Computed values

compound & space group & case & method & electronic density of states near the Fermi level (within about 0.2 eV) [states/eV per atom] & E_strained − E_unstrained [meV/atom] & mean biaxial stress (tension positive) [GPa] \\
\hline
Pt2NiAl3 & R3m, rhombohedral & under biaxial strain of +0.5% in the (11-20) plane & HSE06 & 0.352 & 0.257 & 0.527 \\